DFT results

Calculations on monoclinic PtS₂Se₂Sn (Cm, #8) (m/n superlattice, m = 1, n = 1) with DFT (PBEsol) yield an average electron effective mass of 0.36 m₀. Calculations on NaAgAu2O2 (Cmme) (2 + 2 superlattice) with SevenNet-l3i5 (machine-learned potential) (remark: doubtful: it relaxed to a cell whose proportions differ from the given one's by over 8%) yield a heat of formation of -0.4 eV per atom.